{"formula": "tantalum niobium nitride TaNb2N3", "sg": "Imm2", "case": "neutral vacant N site (site 2 of 4), 24-atom cell, from the pure elements", "xc": "r²SCAN", "E_form [eV]": 5.07}
{"formula": "Zr5Cu3", "sg": "P4/mmm", "xc": "HSE", "DOS near EF (about ±0.4 eV) [states/eV per atom]": 0.656}
{"formula": "AlB2-type ScB2", "sg": "P6/mmm", "case": "Zn substituting for Sc, 1 in 8", "xc": "LDA", "remark": "doubtful: it includes the strain energy of another functional's geometry", "ΔE_sub [eV]": 3.66}
{"formula": "gold tin antimonide AuSnSb2", "sg": "Cmmm", "case": "(100) facet, 11.8 Å film", "xc": "PBEsol+D3", "remark": "doubtful: it includes the strain energy of another functional's geometry", "surface energy per unit area [J m⁻²]": 0.58}